First-principles data

According to GGA-PBEsol, Nb2Se5 (Pmmn) has a lowest zone-centre optic mode frequency (negative when imaginary) of 15.08 cm-1.

According to PET-OMat-S (machine-learned potential), Zr3Co3Ge2Si (No. 189) has a lowest zone-centre optic mode frequency (negative when imaginary) of 62.56 cm-1.

At the SevenNet-l3i5 (machine-learned potential) level, MnCoNi (No. 107) (remark: not the ground state) shows a lowest zone-centre optic mode frequency (negative when imaginary) of 203.7 cm-1.

At the PET-MAD-S 1.6 (machine-learned potential) level, InGaNAs (No. 156) shows a lowest zone-centre optic mode frequency (negative when imaginary) of 64.60 cm-1.

According to DFT-LDA, CuAu-ordered GaAlAs2 (P-4m2) (+1% uniaxial strain along [001]) has a lowest zone-centre optic mode frequency (negative when imaginary) of 85.05 cm-1.

At the PET-OMat-S (machine-learned potential) level, Ga2AlP2Sb (No. 156) shows a lowest zone-centre optic mode frequency (negative when imaginary) of 53.34 cm-1.

At the DFT-LDA level, ZnSiN2 (No. 160) shows a lowest zone-centre optic mode frequency (negative when imaginary) of 168.7 cm-1.

At the GGA-PBE level, 4H-ZnS (+3.6% biaxial strain in the (0001) plane, other dimensions held) shows a lowest zone-centre optic mode frequency (negative when imaginary) of 59.95 cm-1 and a one-third of the trace of the high-frequency dielectric tensor of 5.979. Experiment gives unstrained ZnS (zincblende, F-43m) an electronic permittivity of 5.07.